First-principles data

## Pd3Ni3In14 (R3m), Co substituting for Ni, 1 in 6
DFT-PBEsol results
density of states within about 0.4 eV of the Fermi level: 0.314 states/eV per atom